DFT results

Ta2HfCaO8 (No. 3), -0.8% uniaxial strain along [001]; DFT-PBE (remark: doubtful); direction-averaged hole mass m_h (harmonic mean) 2.446 m_0